{"formula": "AlB4N3P2", "sg": "R3m", "case": "-3% biaxial strain in the (0001) plane", "xc": "GFN1-xTB (tight binding)", "volume per atom [Å3/atom]": 9}
{"formula": "TaZrBa2O6", "sg": "Fm-3m", "xc": "PET-OMAD-S (machine-learned potential)", "volume per atom [Å3/atom]": 14}